Calculated properties

| Compound | Symmetry | System | Functional | Theoretical smallest direct gap [eV] | measured |
|---|---|---|---|---|---|
| NiAs-type BaO | P63/mmc | -2.4% biaxial strain in the (11-20) plane | DFT-LDA | 2.369 | unstrained BaO (NaCl type, Fm-3m): smallest direct gap = 3.98 eV (single crystal, 2 K, direct gap at X point) |